DFT results

[PBEsol] CuAlSn intermetallic (I4mm), on the lattice of CuInSn: ⟨d_NN⟩ = 2.753 Å, average distance from the Al site to its 13 nearest neighbors = 3.103 Å
[r2SCAN] Mo2S3Te, atomically thin sheet, -3% biaxial strain in its plane: ⟨d_NN⟩ = 2.433 Å, distance between the outermost atomic planes = 4.082 Å, shortest Mo–X distance (X in the first shell) = 2.373 Å, d_max from Mo to its first coordination shell = 2.705 Å
[PBEsol] Cs2Ag2Br3Cl3 (Fmm2) (remark: doubtful): ⟨d_NN⟩ = 2.716 Å, average distance from the Ag site to the atoms in its nearest-neighbour shell = 2.492 Å
[PBEsol] AgAlSb4O12 (P2/m), +6.75% shear strain between [100] and [010]: ⟨d_NN⟩ = 1.988 Å, shortest Ag–X distance (X in the first shell) = 2.240 Å, d_max from Ag to its first coordination shell = 2.402 Å
[PBE] NiFe (P2/m), +1.5% shear strain between [100] and [010]: ⟨d_NN⟩ = 2.492 Å, shortest Ni–X distance (X in the first shell) = 2.485 Å, d_max from Ni to its first coordination shell = 2.571 Å
[PBEsol] AuAg3In4 intermetallic (P3m1), +2.4% uniaxial strain along [0001], other dimensions held: ⟨d_NN⟩ = 2.906 Å, shortest In–X distance (X in the first shell) = 2.891 Å, d_max from In to its first coordination shell = 3.338 Å
[PBEsol] lead tin hafnium oxide Pb3SnHf2O9 (P4/mmm), on the lattice of Pb3SnTi2O9: ⟨d_NN⟩ = 2.144 Å, average distance from the Hf site to its 6 nearest neighbors = 1.991 Å
[PBE+D3(BJ)] In2SbI (P63mc), +2% biaxial strain in the (0001) plane, other dimensions held: ⟨d_NN⟩ = 2.960 Å, shortest I–X distance (X in the first shell) = 3.167 Å, d_max from I to its first coordination shell = 3.167 Å
[PBEsol] Ge2SSe, atomically thin sheet, +2% biaxial strain in its plane: ⟨d_NN⟩ = 2.434 Å, distance between the outermost atomic planes = 2.472 Å, shortest Ge–X distance (X in the first shell) = 2.360 Å, d_max from Ge to its first coordination shell = 3.067 Å
[PBEsol] ZnSnBr6 (R-3), on the lattice of ZnTiBr6: ⟨d_NN⟩ = 2.571 Å, average distance from the Sn site to its 6 nearest neighbors = 2.620 Å
[PBEsol] magnesium zinc oxide MgZnO2 (P3m1), +2% uniaxial strain along [0001], other dimensions held: ⟨d_NN⟩ = 1.983 Å, shortest O–X distance (X in the first shell) = 1.972 Å, d_max from O to its first coordination shell = 2.004 Å
[PBE] ZrGa2-type TiAl2, +2.25% uniaxial strain along [001], other dimensions held: ⟨d_NN⟩ = 2.739 Å, shortest Ti–X distance (X in the first shell) = 2.735 Å, d_max from Ti to its first coordination shell = 3.008 Å
[r2SCAN] cadmium zinc telluride CdZn2Te3 (C2221), +2.25% biaxial strain in the (100) plane, other dimensions held: ⟨d_NN⟩ = 2.721 Å, shortest Zn–X distance (X in the first shell) = 2.691 Å, d_max from Zn to its first coordination shell = 2.713 Å
[r2SCAN] SrPdGa3 intermetallic (Cmcm), +3% uniaxial strain along [100], other dimensions held: ⟨d_NN⟩ = 2.691 Å, shortest Pd–X distance (X in the first shell) = 2.538 Å, d_max from Pd to its first coordination shell = 2.587 Å
[PBEsol] ReSSe, atomically thin sheet: ⟨d_NN⟩ = 2.420 Å, distance between the outermost atomic planes = 3.394 Å, a-axis lattice constant = 3.060 Å, b lattice parameter = 5.785 Å, average distance from the Re site to its 6 nearest neighbors = 2.462 Å
[PBEsol] Li2GeMoO6 (R-3), +4.5% shear strain between [11-20] and [1-100]: ⟨d_NN⟩ = 1.899 Å, shortest O–X distance (X in the first shell) = 1.868 Å, d_max from O to its first coordination shell = 1.992 Å
[LDA] IrAsI, sheet, -3% biaxial strain in its plane: ⟨d_NN⟩ = 2.512 Å, distance between the outermost atomic planes = 2.959 Å, shortest As–X distance (X in the first shell) = 2.363 Å, d_max from As to its first coordination shell = 2.363 Å
[rev-vdW-DF2] CdZnSSe (P-6m2), on the lattice of GeZnSSe: ⟨d_NN⟩ = 2.359 Å, average distance from the Cd site to its 3 nearest neighbors = 2.399 Å
[PBEsol] β-WC, on the lattice of TaC: ⟨d_NN⟩ = 2.222 Å, average distance from the W site to its 6 nearest neighbors = 2.222 Å
[PBEsol] wurtzite AlSb (P63mc), -2.25% biaxial strain in the (10-10) plane, other dimensions held: ⟨d_NN⟩ = 2.627 Å, shortest Sb–X distance (X in the first shell) = 2.627 Å, d_max from Sb to its first coordination shell = 2.637 Å
[PBEsol] scandium aluminum nitride ScAlN2 (C2/m), +1.5% shear strain between [010] and [100]: ⟨d_NN⟩ = 2.085 Å, shortest Al–X distance (X in the first shell) = 2.038 Å, d_max from Al to its first coordination shell = 2.178 Å
[PBEsol] RuFeCSe, atomically thin sheet: ⟨d_NN⟩ = 2.101 Å, distance between the outermost atomic planes = 5.343 Å, a-axis lattice constant = 2.813 Å, b lattice parameter = 5.228 Å, average distance from the Se site to its 6 nearest neighbors = 2.607 Å
[PBE] Sr2TiNbO6 (P4/mmm), on the lattice of Sr2ZrNbO6: ⟨d_NN⟩ = 2.208 Å, average distance from the Ti site to its 6 nearest neighbors = 2.061 Å
[r2SCAN] Au4N3Br2Cl (C2), +3% uniaxial strain along [100], other dimensions held: ⟨d_NN⟩ = 2.162 Å, shortest N–X distance (X in the first shell) = 2.002 Å, d_max from N to its first coordination shell = 2.080 Å